Simulation summary

Task: estimate the PBEsol result for substitutional Ni on the Pt site (site 4 of 5) in Pd3Pt12Ru (P4/mmm, no. 123) (1/24 substitution) (remark: doubtful).
Answer: energy of substitution 0.05 eV

Task: estimate the vdW-DF2 result for Hf5NbRh4(110) surface (P4/mmm, no. 123) (9.3 Å thick film) (remark: doubtful: it includes the strain energy of another functional's geometry).
Answer: surface energy σ 1.45 J/m²

Q: What does r²SCAN give for Ge substituting for Ga in CaMg5Ga2 (Immm) (1 in 6) (remark: doubtful: the k-mesh, or the interpolation on it, may be too coarse)?
A: The unit-cell edge length a is 4.318 angstrom, the lattice constant b is 8.246 angstrom and the c lattice constant is 10.30 angstrom.

Q: What does HSE06 give for the (010) surface of Ga3Al2P4Sb (Cm) (7.9 Å film)?
A: The mean nearest-neighbour (NN) spacing is 2.365 angstrom, the height difference between the highest and lowest nuclei in the film is 6.970 angstrom and the shortest interatomic contact is 2.318 angstrom.

Task: estimate the r²SCAN+D3(BJ) result for substitutional Si on the O site in ferroelectric lithium metatantalate (R3c, no. 161) (1/24 substitution).
Answer: energy of substitution 9.66 eV

Q: What does PET-OMat-S (machine-learned potential) give for KMgCuSe2 (P2/c)?
A: The compression modulus is 19 GPa.

Task: estimate the PBEsol result for a neutral Ar interstitial defect in MgO6Sc2V (P1, no. 1) (30-site supercell) (remark: doubtful).
Answer: computed maximum bandgap in the neighbourhood of the Fermi energy 1.827 eV

Q: What does r²SCAN give for substitutional Cu on the Ti site in α-AuTi (1/16 substitution)?
A: The average DOS within approximately ±0.4 eV of the Fermi level is 0.652 states/eV per atom.